formula; space group; method; remark; top optical phonon [cm-1]
InBPSb; Pmm2; GGA-PBEsol; without LO-TO splitting; 756